First-principles data

In4SbSe3 (I4/mmm, no. 139), under biaxial strain of -0.5% in the (001) plane | MS-PBEl | density of states N(E) averaged over approximately E_F ± 0.2 eV: 0.367 states/eV per atom
Mn2Fe2Ni3 (Imm2) | r2SCAN | density of states N(E) averaged over approximately E_F ± 0.2 eV: 0.670 states/eV per atom | spin polarisation in the vicinity of the Fermi level: -54.74 % | maximum spin magnetic moment on a single atom: 3.606 Bohr magnetons
Sc4AsO4 (I4/m) | r2SCAN | density of states N(E) averaged over approximately E_F ± 0.2 eV: 0.257 states/eV per atom
Pt4SiGe3 (Pmm2, no. 25), using the Sn4SiGe3 cell parameters | r2SCAN | density of states N(E) averaged over approximately E_F ± 0.2 eV: 1.024 states/eV per atom
InGa3N3As (R3m) | r2SCAN (remark: doubtful) | density of states N(E) averaged over approximately E_F ± 0.2 eV: 0.145 states/eV per atom
InPd2Pr (Fm-3m, no. 225) | PBEsol | density of states N(E) averaged over approximately E_F ± 0.2 eV: 2.401 states/eV per atom | avg. Fermi velocity v_F: 1.459 10⁵ m/s | spin polarisation in the vicinity of the Fermi level: 75.38 % | maximum spin magnetic moment on a single atom: 1.878 Bohr magnetons
CuAg (R-3m, no. 166), uniaxial strain ε = +1.5% along [0001] | r2SCAN | density of states N(E) averaged over approximately E_F ± 0.2 eV: 0.272 states/eV per atom | avg. Fermi velocity v_F: 12.87 10⁵ m/s | ΔE vs. the undeformed cell: 1.565 meV/atom | σ (uniaxial, tension positive): 2.490 GPa
CuAg7 (R-3m, no. 166), under biaxial strain of -3% in the (0001) plane | r2SCAN | density of states N(E) averaged over approximately E_F ± 0.2 eV: 0.252 states/eV per atom | half-trace of the in-plane stress tensor (compression negative): -6.670 GPa
TiSc2O (P6_3/mmc, no. 194), under biaxial strain of +2% in the (0001) plane | LAK | density of states N(E) averaged over approximately E_F ± 0.2 eV: 0.762 states/eV per atom
MAX-phase niobium gallium carbide | HSE06 | density of states N(E) averaged over approximately E_F ± 0.2 eV: 0.339 states/eV per atom
TiMoSe3Te (Cm, no. 8) | r2SCAN+rVV10 | density of states N(E) averaged over approximately E_F ± 0.2 eV: 0.623 states/eV per atom
Ni2Nb3 (P6_3/mmc, no. 194), using the Nb3Pt2 cell parameters | LDA | density of states N(E) averaged over approximately E_F ± 0.2 eV: 1.453 states/eV per atom
CaCrRh2 (P4/mmm), at 3 GPa | HSE06 | density of states N(E) averaged over approximately E_F ± 0.2 eV: 0.454 states/eV per atom | spin polarisation in the vicinity of the Fermi level: 33.35 % | maximum spin magnetic moment on a single atom: 3.013 Bohr magnetons
MgCdZn2Te4 (I-4m2) | PBEsol+U | density of states N(E) averaged over approximately E_F ± 0.2 eV: 0.465 states/eV per atom
In7Te (Fm-3m, no. 225), +1.6% uniaxial deformation along [111], cell otherwise fixed | HSE06 (remark: doubtful) | density of states N(E) averaged over approximately E_F ± 0.2 eV: 0.393 states/eV per atom
Sn2NbS4Se2 (P3m1, no. 156) | LAK | density of states N(E) averaged over approximately E_F ± 0.2 eV: 0.331 states/eV per atom
CoIr3 (I4/mmm, no. 139), uniaxial strain ε = +2% along [001] | OFR2 | density of states N(E) averaged over approximately E_F ± 0.2 eV: 1.131 states/eV per atom | avg. Fermi velocity v_F: 4.328 10⁵ m/s | spin polarisation in the vicinity of the Fermi level: 1.78 % | maximum spin magnetic moment on a single atom: 1.366 Bohr magnetons
Fe3C (R-3c), spins parallel | PBEsol | density of states N(E) averaged over approximately E_F ± 0.2 eV: 0.840 states/eV per atom | spin polarisation in the vicinity of the Fermi level: -43.90 % | maximum spin magnetic moment on a single atom: 1.778 Bohr magnetons
InPd3Sc4 (R-3m, no. 166) | AM05 | density of states N(E) averaged over approximately E_F ± 0.2 eV: 0.669 states/eV per atom
PtVTi2N (P4/mmm, no. 123) | LDA (VWN) | density of states N(E) averaged over approximately E_F ± 0.2 eV: 0.742 states/eV per atom
silicon telluride (Si2Te3) (P-31m, no. 162), strained +2.25% in shear between [1-100] and [11-20] | rev-vdW-DF2 | density of states N(E) averaged over approximately E_F ± 0.2 eV: 0.353 states/eV per atom | ΔE vs. the undeformed cell: 1.130 meV/atom | shear stress: 0.547 GPa
MoRu2TiN4 (P3m1, no. 156) | r2SCAN+rVV10 | density of states N(E) averaged over approximately E_F ± 0.2 eV: 0.674 states/eV per atom
Ir3V (Pm-3m, no. 221), under an applied pressure of 2 GPa | HISS+SOC | density of states N(E) averaged over approximately E_F ± 0.2 eV: 0.307 states/eV per atom | avg. Fermi velocity v_F: 6.678 10⁵ m/s | G_VRH: 268.3 GPa | isotropic Young's modulus in the Voigt–Reuss–Hill (VRH) scheme: 655.3 GPa | elastic tensor component C11: 661.5 GPa | elastic tensor component C12: 257.4 GPa
IrSrBa2Se6 (Fm-3m, no. 225) | BLYP | density of states N(E) averaged over approximately E_F ± 0.2 eV: 1.397 states/eV per atom
Mg2RhCuO6 (R3), +1% uniaxial strain along [11-20] | PBEsol (remark: doubtful: the average over energy may be far from the value at the Fermi level itself, and can even change the other way) | density of states N(E) averaged over approximately E_F ± 0.2 eV: 0.660 states/eV per atom
Ta2MoSi2 (P4/mbm) | PBEsol | density of states N(E) averaged over approximately E_F ± 0.2 eV: 0.582 states/eV per atom | G_VRH: 128.8 GPa | isotropic Young's modulus in the Voigt–Reuss–Hill (VRH) scheme: 325.7 GPa | elastic tensor component C11: 405.4 GPa | elastic tensor component C12: 150.4 GPa | elastic tensor component C13: 166.5 GPa
Al3NiCo4 (P4mm, no. 99) | WC | density of states N(E) averaged over approximately E_F ± 0.2 eV: 0.559 states/eV per atom | spin polarisation in the vicinity of the Fermi level: -21.22 % | maximum spin magnetic moment on a single atom: 1.777 Bohr magnetons
WTiCSi (R3m, no. 160), +2.4% (0001) biaxial strain, out-of-plane dimension fixed | HSE06 | density of states N(E) averaged over approximately E_F ± 0.2 eV: 0.495 states/eV per atom | avg. Fermi velocity v_F: 4.530 10⁵ m/s
Cr2Mn3Al (P4/mmm), at 10 GPa | rMS-RPBEl | density of states N(E) averaged over approximately E_F ± 0.2 eV: 0.481 states/eV per atom
GeSbTe3 (P2_1/m, no. 11), strained +1.5% in shear between [010] and [100] | rev-vdW-DF2 (remark: doubtful) | density of states N(E) averaged over approximately E_F ± 0.2 eV: 0.592 states/eV per atom
La2YBiTe2 (Imm2) | TM | density of states N(E) averaged over approximately E_F ± 0.2 eV: 0.551 states/eV per atom
Ti2NbCu6 (P6/mmm) | PBEsol | density of states N(E) averaged over approximately E_F ± 0.2 eV: 0.545 states/eV per atom